Simulation summary

Q: What does RPBE//r²SCAN+rVV10 give for the etch reaction CuCl(s) + Hdmae(g) → Cu(dmae)(g) + HCl(g) (dmae = 2-dimethylaminoethoxide) of bulk CuCl (space group F-43m) (remark: only r2SCAN+rVV10 has a lab check's verdict)?
A: The overall ΔE per removed atom is 2.37 eV.

Task: estimate the RPBE//r²SCAN+rVV10 result for the reaction Sn* + 4 F* + 2 SiI4(g) → Sn vacancy + SnF2I2(g) + 2 SiFI3(g) at a top Sn atom (originally bonded to 5 O and 1 F) on fluorinated rutile SnO2(110), with 9.3 F per nm² (1.29 nm² cell) (remark: r2SCAN+rVV10 missed its lab check on which materials etch; sensitive to the slab's thickness).
Answer: overall ΔE per removed atom 0.35 eV

Q: What does r²SCAN+rVV10 give for the reaction Al* + 3 F* + 2 HBr(g) → Al vacancy + AlFBr2(g) + 2 HF(g) at a top Al atom (originally bonded to 5 F) on alpha-AlF₃(112̄0) (1.39 nm² cell) (remark: this method missed its lab check on which materials etch)?
A: The overall ΔE per removed atom is 4.72 eV.

Q: What does ωB97M-V//r²SCAN+rVV10 give for the reaction Hf* + 4 Cl* + 2 CNCH3(g) → Hf vacancy + HfCl4(CNCH3)2(g) at a top Hf atom (originally bonded to 4 O and 3 Cl) on Cl-terminated (1̄11) surface of monoclinic HfO₂ with 9.2 Cl atoms per nm² (1.31 nm² cell) (remark: not checked against measurements; includes the strain of a crowded layer; may include a rearrangement of the surface)?
A: The overall ΔE per removed atom is 0.25 eV.

Q: What does r²SCAN+rVV10 give for the reaction Sc* + 3 F* + 3 H(Me2amd)(g) → Sc vacancy + Sc(Me2amd)3(g) + 3 HF(g) (Me2amd = N,N'-dimethylacetamidinate) at a top Sc atom (originally bonded to 6 F) on ScF₃(100) (6-fold coordinated site) (1.62 nm² cell) (remark: this method missed its lab check on which materials etch; includes a rearrangement of the surface; the vacancy's form may be peculiar to r2SCAN+rVV10)?
A: The overall ΔE per removed atom is 5.65 eV.

Task: estimate the RPBE//r²SCAN+rVV10 result for the etch reaction CoO(s) + 2 HCl(g) + 2 pyridine(g) → CoCl2(py)2(g) + H2O(g) (py = pyridine) of bulk CoO (space group Fm-3m) (remark: only r2SCAN+rVV10 has a lab check's verdict).
Answer: overall ΔE per removed atom -2.21 eV

Q: What does r²SCAN+rVV10 give for the reaction Ga* + 3 F* + 3 HCOOH(g) → Ga vacancy + Ga(HCOO)3(g) + 3 HF(g) at a top Ga atom (originally bonded to 5 F) on amorphous-phase GaF₃ (1.39 nm² cell) (remark: this method missed its lab check on which materials etch; one site of one small amorphous model)?
A: The overall ΔE per removed atom is 2.37 eV.

Task: estimate the ωB97M-V//r²SCAN+rVV10 result for the reaction Sn* + 4 F* + 2 SiBr4(g) → Sn vacancy + SnF2Br2(g) + 2 SiFBr3(g) at a top Sn atom (originally bonded to 6 F) on (001)-oriented SnF₄ surface (1.65 nm² cell) (remark: r2SCAN+rVV10 missed its lab check on which materials etch).
Answer: overall ΔE per removed atom 2.02 eV

Task: estimate the HSE06-D3(BJ)//r²SCAN+rVV10 result for the etch reaction HfF4(s) + 2 H2O(g) → HfF2(OH)2(g) + 2 HF(g) of HfF₄ (bulk) (space group C2/c) (remark: only r2SCAN+rVV10 has a lab check's verdict).
Answer: overall ΔE per removed atom 3.34 eV

Q: What does ωB97M-V//r²SCAN+rVV10 give for the reaction Zr* + 4 F* + 3 CH3OH(g) → Zr vacancy + ZrF(OCH3)3(g) + 3 HF(g) at a top Zr atom (originally bonded to 6 F; already out on the surface, 6.4 Å from its lattice site) on fluorine-terminated m-ZrO₂(1̄11) with a F surface density of 18.0 nm⁻² (in a rebuilt form of the surface, 1.33 nm² cell) (remark: r2SCAN+rVV10 missed its lab check on which materials etch; the surface has many rebuilt forms, and lower ones may exist; the surface is metastable, as it has a lower form)?
A: The overall ΔE per removed atom is 3.82 eV.

Q: What does rev-vdW-DF2//r²SCAN+rVV10 give for the reaction Al* + 3 F* + CF3COOH(g) → Al vacancy + AlF2(CF3COO)(g) + HF(g) at a top Al atom (originally bonded to 3 F and 3 O) on α-Al₂O₃(0001) slab with a fluorinated surface holding 10.2 F per nm² (in a rebuilt form of the surface, 1.37 nm² cell) (remark: r2SCAN+rVV10 missed its lab check on which materials etch; the surface has many rebuilt forms, and lower ones may exist)?
A: The overall ΔE per removed atom is 3.92 eV.

Q: What does rev-vdW-DF2//r²SCAN+rVV10 give for the etch reaction InF3(s) + 3 iPrOH(g) → In(OiPr)3(g) + 3 HF(g) of InF₃ (bulk) (space group R-3c) (remark: only r2SCAN+rVV10 has a lab check's verdict)?
A: The overall ΔE per removed atom is 3.63 eV.

Task: estimate the rev-vdW-DF2//r²SCAN+rVV10 result for the reaction Zn* + 2 F* + 2 Htfac(g) → Zn vacancy + Zn(tfac)2(g) + 2 HF(g) (tfac = trifluoroacetylacetonate) at a top Zn atom (originally bonded to 5 F) on (110)-oriented ZnF₂ surface (1.65 nm² cell) (remark: r2SCAN+rVV10 missed its lab check on which materials etch).
Answer: overall ΔE per removed atom 2.25 eV

Q: What does r²SCAN+rVV10 give for the reaction Ni* + 2 F* + 2 Zn(C2H5)2(g) → Ni vacancy + Ni(C2H5)2(g) + 2 ZnF(C2H5)(g) at a top Ni atom (originally bonded to 5 F) on (110)-oriented NiF₂ surface (1.20 nm² cell) (remark: this method missed its lab check on which materials etch)?
A: The overall ΔE per removed atom is 4.83 eV.

Task: estimate the RPBE//r²SCAN+rVV10 result for the etch reaction PdCl2(s) + HBr(g) → PdClBr(g) + HCl(g) of PdCl₂ (bulk) (space group Pnnm) (remark: only r2SCAN+rVV10 has a lab check's verdict; another spin state is close in energy).
Answer: overall ΔE per removed atom 1.17 eV

Q: What does RPBE//r²SCAN+rVV10 give for the reaction Pb* + 2 F* + 2 H2(g) → Pb vacancy + PbH2(g) + 2 HF(g) at a top Pb atom (originally bonded to 7 F) on β-PbF2(111) (1.35 nm² cell) (remark: r2SCAN+rVV10 missed its lab check on which materials etch; may include a rearrangement of the surface; the vacancy's form may be peculiar to r2SCAN+rVV10)?
A: The overall ΔE per removed atom is 5.03 eV.

Q: What does HSE06-D3(BJ)//r²SCAN+rVV10 give for the etch reaction CdF2(s) + 2 CH3OH(g) → Cd(OCH3)2(g) + 2 HF(g) of bulk CdF2 (space group Fm-3m) (remark: only r2SCAN+rVV10 has a lab check's verdict)?
A: The overall ΔE per removed atom is 3.76 eV.

Q: What does RPBE//r²SCAN+rVV10 give for the reaction Ti* + 4 CF3COOH(g) → Ti vacancy holding 4 H + Ti(CF3COO)4(g) at a top Ti atom (originally bonded to 5 O) on bare anatase TiO2(101) (1.55 nm² cell) (remark: r2SCAN+rVV10 missed its lab check on which materials etch; the last uptake includes an O atom's return to its site)?
A: The overall ΔE per removed atom is 0.42 eV.

Task: estimate the r²SCAN+rVV10 result for the etch reaction CuCl2(s) + 2 CF3COOH(g) → Cu(CF3COO)2(g) + 2 HCl(g) of CuCl₂ (bulk) (space group C2/m).
Answer: overall ΔE per removed atom 2.19 eV

Task: estimate the HSE06-D3(BJ)//r²SCAN+rVV10 result for the reaction Mg* + 2 Cl* + 2 Htfac(g) → Mg vacancy + Mg(tfac)2(g) + 2 HCl(g) (tfac = trifluoroacetylacetonate) at a top Mg atom (originally bonded to 5 Cl) on (101̄4)-oriented MgCl₂ surface (1.56 nm² cell) (remark: r2SCAN+rVV10 missed its lab check on which materials etch).
Answer: overall ΔE per removed atom 2.27 eV

Q: What does rev-vdW-DF2//r²SCAN+rVV10 give for the etch reaction W(s) + 3 CO(g) → W(CO)3(g) of bulk W (space group Im-3m) (remark: not checked against measurements)?
A: The overall ΔE per removed atom is 1.24 eV.

Task: estimate the rev-vdW-DF2//r²SCAN+rVV10 result for the reaction La* + 3 Cl* + NH3(g) → La vacancy + LaCl2(NH2)(g) + HCl(g) at a top La atom (originally bonded to 8 Cl) on (101̄0)-oriented LaCl₃ surface (1.96 nm² cell) (remark: r2SCAN+rVV10 missed its lab check on which materials etch).
Answer: overall ΔE per removed atom 5.80 eV

Task: estimate the HSE06-D3(BJ)//r²SCAN+rVV10 result for the etch reaction CaF2(s) + 2 HBr(g) → CaBr2(g) + 2 HF(g) of CaF₂ (bulk) (space group Fm-3m) (remark: only r2SCAN+rVV10 has a lab check's verdict).
Answer: overall ΔE per removed atom 3.74 eV

Task: estimate the RPBE//r²SCAN+rVV10 result for the reaction Ca* + 2 HCl(g) + 2 pyridine(g) → Ca vacancy holding 2 H + CaCl2(py)2(g) (py = pyridine) at a top Ca atom (originally bonded to 5 O) on bare CaO(100) surface (1.37 nm² cell) (remark: not checked against measurements).
Answer: overall ΔE per removed atom -2.08 eV

Q: What does ωB97M-V//r²SCAN+rVV10 give for the reaction Ni* + 2 Cl* + H(Me2amd)(g) → NiCl(Me2amd)(g) + HCl(g) (Me2amd = N,N'-dimethylacetamidinate) at the added Ni atom (originally bonded to 4 Cl) on NiCl2(10-14) with one added NiCl2 unit (1.44 nm² cell) (remark: r2SCAN+rVV10 missed its lab check on which materials etch)?
A: The overall ΔE per removed atom is 1.60 eV.

Task: estimate the HSE06-D3(BJ)//r²SCAN+rVV10 result for the reaction Ag* + Cl* + HBr(g) → Ag vacancy + AgBr(g) + HCl(g) at a top Ag atom (originally bonded to 4 Cl) on (100)-oriented AgCl surface (1.81 nm² cell) (remark: r2SCAN+rVV10 missed its lab check on which materials etch; the whole slab distorted, so it may not be the real surface).
Answer: overall ΔE per removed atom 2.57 eV

Task: estimate the RPBE//r²SCAN+rVV10 result for the reaction Y* + 3 F* + 2 HCOOH(g) → Y vacancy + YF(HCOO)2(g) + 2 HF(g) at a top Y atom (originally bonded to 3 O and 3 F) on fluorinated bixbyite Y2O3(111), with 3.1 F per nm² (1.94 nm² cell) (remark: r2SCAN+rVV10 missed its lab check on which materials etch).
Answer: overall ΔE per removed atom 5.85 eV

Task: estimate the rev-vdW-DF2//r²SCAN+rVV10 result for the reaction Mn* + 2 Cl* + 2 H(Me2amd)(g) → Mn vacancy + Mn(Me2amd)2(g) + 2 HCl(g) (Me2amd = N,N'-dimethylacetamidinate) at a top Mn atom (originally bonded to 5 Cl) on (101̄4)-oriented MnCl₂ surface (1.58 nm² cell) (remark: r2SCAN+rVV10 missed its lab check on which materials etch).
Answer: overall ΔE per removed atom 3.32 eV

Task: estimate the rev-vdW-DF2//r²SCAN+rVV10 result for the etch reaction MgF2(s) + 2 Hdmae(g) → Mg(dmae)2(g) + 2 HF(g) (dmae = 2-dimethylaminoethoxide) of bulk MgF2 (space group P42/mnm) (remark: only r2SCAN+rVV10 has a lab check's verdict).
Answer: overall ΔE per removed atom 3.80 eV

Q: What does rev-vdW-DF2//r²SCAN+rVV10 give for the reaction Fe* + 2 Cl* + Hhfac(g) → Fe vacancy + FeCl(hfac)(g) + HCl(g) at a top Fe atom (originally bonded to 5 Cl) on FeCl2(10-14) (1.50 nm² cell) (remark: r2SCAN+rVV10 missed its lab check on which materials etch; includes a rearrangement of the surface; its electronic state is in doubt; the vacancy's form may be peculiar to r2SCAN+rVV10)?
A: The overall ΔE per removed atom is 1.13 eV.

Task: estimate the rev-vdW-DF2//r²SCAN+rVV10 result for the etch reaction Ni(s) + 2 HCl(g) + 2 CO(g) → NiCl2(CO)2(g) + H2(g) of bulk Ni (space group Fm-3m) (remark: not checked against measurements).
Answer: overall ΔE per removed atom -0.87 eV

Task: estimate the RPBE//r²SCAN+rVV10 result for the etch reaction NiO(s) + 2 HCl(g) + 2 NH3(g) → NiCl2(NH3)2(g) + H2O(g) of NiO (bulk) (space group Fm-3m) (remark: only r2SCAN+rVV10 has a lab check's verdict; another spin state is close in energy).
Answer: overall ΔE per removed atom -2.22 eV